Simulation summary

Within HSE06 ΔSCF on r2SCAN geometries, Sc on Hf's site next to Si on Hf's site in monoclinic HfO2 (P21/c) (charge -1, atom: Si with 4 O at 1.63 to 1.72 Å, part of the defect) (remark: such values missed their lab check; the frozen core may make Si's shifts 10 to 20% too large) is found to have a core-level Si 2p binding-energy shift (relative to Si on Hf's site at charge 0) of -0.38 eV.